We ran PBEsol on r2SCAN+rVV10 geometries on a freestanding ZnO thin film with (110) surfaces and 10 cation layers derived from the Fm-3m rocksalt structure (2×2 surface unit cell, area 51 Å², H2O adsorbed on both sides, 5 on each) (remark: not checked against measurements) and found that its ΔE vs. bulk WZ (P63mc) + free H2O at 0 K is 145.9 meV per cation and its energy difference between the parent bulk and wurtzite (P63mc), parent minus wurtzite is 226.5 meV per cation. We ran one-shot HSE06 on r2SCAN+rVV10 orbitals and geometries on a free-standing 6-cation-layer (100) slab of body-centred tetragonal P42/mnm AlN (Miller indices referred to a 5.3 × 5.3 × 3.1 Å cell, 2×1 surface cell, 2 H2O adsorbed per 33 Å² cell on each surface) (remark: not checked against measurements) and found that its ΔE vs. bulk WZ (P63mc) + free H2O at 0 K is -78.6 meV per cation and its energy difference between the parent bulk and wurtzite (P63mc), parent minus wurtzite is 66.6 meV per cation.